First-principles data

Crystal & Space group & System & Method & Remark & Result & experimental value \\
\hline
In2Ga2AlAs5 & I-4m2 & -1.6% biaxial strain in the (001) plane & DFT (r2SCAN) & without LO-TO splitting & highest Γ-point phonon frequency 377 cm-1 & - \\
tetragonal V-Ru-Zn compound VRu$_2$Zn & P4/mmm & pressure: 12 GPa & DFT (r2SCAN) & - & change in cell volume -4.440 % & - \\
tetragonal Na$_2$SbO$_3$F & I4mm & - & DFT (PBEsol) & - & bulk elastic modulus 89 GPa & - \\
Si4GeSn3 & R3m & +2% biaxial strain in the (0001) plane & PET-OMAD-S (machine-learned potential) & - & mean atomic volume 25.9 Å3/atom & - \\
trigonal cadmium mercury zinc telluride (Cd$_4$HgZnTe$_6$) & P3m1 & - & r2SCAN+SOC & - & electron effective mass 0.06 m_0 & - \\
hexagonal Ta-Pt-Ga compound TaPtGa & P6$_3$/mmc & - & optB88-vdW & - & mean atomic volume 16.0 Å3/atom & - \\
orthorhombic yttrium lutetium zirconium phosphide (YLu$_3$Zr$_2$P$_6$) & Amm2 & -0.75% (010) biaxial strain & PET-OMAD-S (machine-learned potential) & without LO-TO splitting & highest Γ-point phonon frequency 353 cm-1 & - \\
cubic lithium calcium silicide (Li$_2$CaSi) & F$\bar{4}$3m & - & DFT (PBEsol) & without LO-TO splitting & highest Γ-point phonon frequency 324 cm-1 & - \\
orthorhombic Mg-Rh-Ir compound Mg$_3$Rh$_2$Ir & Cmmm & - & DFT (r2SCAN) & - & enthalpy of formation -0.41 eV atom⁻¹ & - \\
YSc2GaN4 & Pmmm & - & mBJ & - & calculated direct gap E$_g$,dir 1.522 eV & - \\
3R-MoS2 & R3m & - & r2SCAN+D3(BJ) & doubtful: two programs disagree under rev-vdW-DF2 & lattice thermal conductivity in the c direction at 300 K 3.743 W/m-K & MoS2 (phase not stated): thermal conductivity = 4.75 W/(m K) (along c, 298 K, bulk, approximate value) \\
wurtz-stannite Ag$_2$CdSiS$_4$ & - & -2.4% (010) biaxial strain & DFT (r2SCAN) & - & strain energy 5.360 meV per atom; avg. in-plane stress (+ = tension) -1.559 GPa & - \\